Computed values

Q: What does DFT-r2SCAN give for Sr-hardystonite (Sr<sub>2</sub>ZnSi<sub>2</sub>O<sub>7</sub>) (remark: signs depend on the cell's orientation)?
A: The piezoelectric strain coefficient (d14) is 1.4 pC/N and the piezoelectric strain coefficient (d36) is -1.7 pC/N.

Task: estimate the DFT-r2SCAN result for Ag<sub>2</sub>GeS<sub>3</sub> [Cc] (remark: signs depend on the cell's orientation).
Answer: Pockels coefficient (r13) 1.48 pm/V, Pockels coefficient (r33) -1.44 pm/V, Pockels coefficient (r31) -0.89 pm/V and Pockels coefficient (r53) -0.41 pm/V

Q: What does r2SCAN+rVV10 give for AsO<sub>2</sub> [Pnma] (remark: without LO-TO splitting)?
A: The top optical phonon is 959 cm⁻¹.

Q: What does DFT-r2SCAN give for ThCr2Si2-type LaIr<sub>2</sub>Si<sub>2</sub>?
A: The rms displacement at 298 K (La, c) is 0.065 Å, the rms displacement at 298 K (La, perpendicular to c) is 0.067 Å, the rms displacement at 298 K (Ir, c) is 0.066 Å, the rms displacement at 298 K (Ir, perpendicular to c) is 0.051 Å, the rms displacement at 298 K (Si, c) is 0.073 Å and the rms displacement at 298 K (Si, perpendicular to c) is 0.063 Å.

Task: estimate the DFT-r2SCAN result for Cs<sub>3</sub>NiF<sub>7</sub> [P4/mbm] (remark: The zero-point shift is larger than 1.5 eV, far beyond any that we have tested, so it's doubtful; By 300 K the gap moves by over half of itself, which is too much for a theory of second order).
Answer: mean electronic permittivity 2.50, mean static permittivity 7.4, mean polar phonon 22 meV and mean phonon 29 meV

Task: estimate the HSE06+SOC result for cubic Rb<sub>2</sub>TeI<sub>6</sub>.
Answer: undoped Seebeck coefficient (900 K) -650 μV/K

Q: What does r2SCAN+U give for FeVF<sub>6</sub> [R-3] (T = 600 K)?
A: The frequency below which heat is carried (50%) is 81 cm-1 and the frequency below which heat is carried (90%) is 308 cm-1.

Q: What does DFT-r2SCAN give for BaZnSnF<sub>6</sub> [P3] (remark: signs depend on the cell's orientation)?
A: The ions' part of the Pockels coefficient (r51) is -9.56 pm/V, the ions' part of the Pockels coefficient (r41) is 4.78 pm/V, the ions' part of the Pockels coefficient (r11) is 3.27 pm/V, the ions' part of the Pockels coefficient (r13) is -1.83 pm/V, the ions' part of the Pockels coefficient (r22) is -0.32 pm/V and the ions' part of the Pockels coefficient (r33) is -0.78 pm/V.